{"formula": "Co7Ni", "sg": "P4/nmm", "xc": "r²SCAN", "volume [A^3/atom]": 10.8}